[r2SCAN meta-GGA] Pr2VSbO8 (I-4m2): G-modulus = 40 GPa, E = 107 GPa
[HSE06 hybrid DFT] potassium sulfite (P-3m1): computed minimum direct energy gap = 6.37 eV, mass density = 2.41 g cm⁻³, E_hull (compound itself excluded from the hull) = 89 meV per atom
[r²SCAN+U] Ba2HoCu2CoO7 (Pmmm), N_i (remark: 4f moments left out): interstitial nitrogen binding energy = -1.95 eV, relaxation volume of one N interstitial = 22.1 Å3, N-induced change in net cell magnetic moment (one atom added) = 1 μ_B
[r2SCAN meta-GGA] Ti2NiB2 (Cmmm): G-modulus = 151 GPa, E = 366 GPa